Calculated properties

TaSbO$_{5}$ (Cmmm), pressurized to 10 GPa
functional: DFT-PBE
maximum distance from Ta to its first-shell neighbors: 1.905 Å
volumetric strain: -7.658 %

TaCu intermetallic (C2/m), under uniaxial strain of -1% in the [100] direction
functional: DFT-PBEsol
maximum distance from Ta to its first-shell neighbors: 3.091 Å
average lateral strain: 0.446 %

TaNbAsP (Imm2), -2.4% biaxial strain parallel to (010)
functional: DFT-r2SCAN
maximum distance from Ta to its first-shell neighbors: 2.588 Å
out-of-plane strain normal to (010): 2.242 %

TaWO$_{4}$ (tantalum tungsten oxide) (Cmmm)
functional: DFT-PBE
maximum distance from Ta to its first-shell neighbors: 2.076 Å

Ta$_{6}$CN$_{2}$ (C2/m), +1.2% biaxial strain parallel to (001)
functional: DFT-r2SCAN
maximum distance from Ta to its first-shell neighbors: 2.191 Å
out-of-plane strain normal to (001): -1.265 %

ordered Ta$_{1.6}$Nb$_{0.4}$C (C2/m), under uniaxial strain of +4.5% in the [100] direction
functional: DFT-PBEsol
maximum distance from Ta to its first-shell neighbors: 2.199 Å
average lateral strain: -1.292 %

TaMoPt$_{4}$Si$_{6}$ (tantalum molybdenum platinum silicide) (Pm), under uniaxial strain of +0.8% in the [001] direction
functional: DFT-PBE
maximum distance from Ta to its first-shell neighbors: 2.981 Å
average lateral strain: -0.226 %

TaTiS$_{2}$Se$_{2}$ (C2/m), +1.5% biaxial strain parallel to (100)
functional: PBE+D3(BJ)
maximum distance from Ta to its first-shell neighbors: 2.582 Å
out-of-plane strain normal to (100): -0.596 %

Ta$_{2}$W$_{3}$N$_{5}$ (tantalum tungsten nitride) (Cm), +3% biaxial strain parallel to (010)
functional: DFT-r2SCAN
maximum distance from Ta to its first-shell neighbors: 2.292 Å
out-of-plane strain normal to (010): -1.729 %

Ta$_{6}$O (tantalum oxide) (C2/m), -2% biaxial strain parallel to (001)
functional: DFT-PBEsol
maximum distance from Ta to its first-shell neighbors: 2.226 Å
out-of-plane strain normal to (001): 2.101 %

Ta6O13 (C2/m), +0.8% biaxial strain in the (001) plane
functional: DFT-PBE
maximum distance from Ta to its first-shell neighbors: 2.179 Å
out-of-plane strain normal to (001): -0.393 %

TiTaGe$_{2}$ (titanium tantalum germanide) (Pmm2), +2.4% biaxial strain parallel to (001)
functional: DFT-PBEsol
maximum distance from Ta to its first-shell neighbors: 3.030 Å
out-of-plane strain normal to (001): -2.559 %

WTaIrPt intermetallic (Pmm2), pressurized to 4 GPa
functional: DFT-r2SCAN
maximum distance from Ta to its first-shell neighbors: 2.850 Å
volumetric strain: -1.254 %

Ta4WTi2C7 (Cm), -0.8% biaxial strain in the (001) plane
functional: DFT-r2SCAN
maximum distance from Ta to its first-shell neighbors: 2.241 Å
out-of-plane strain normal to (001): 0.478 %

ScTaMo$_{2}$ intermetallic (P2/m), -1% biaxial strain parallel to (001)
functional: DFT-PBE
maximum distance from Ta to its first-shell neighbors: 3.313 Å
out-of-plane strain normal to (001): 1.113 %

Ta2O5 (Cm), -1.6% uniaxial strain along [001]
functional: DFT-PBE
maximum distance from Ta to its first-shell neighbors: 2.273 Å
average lateral strain: 0.363 %